Calculated properties

crystal, space group, theory, mixing enthalpy with respect to C2/m RhClI2 and C2/m RhClBr2 [meV per atom]
RhClIBr, C2, SCAN+rVV10, 6.319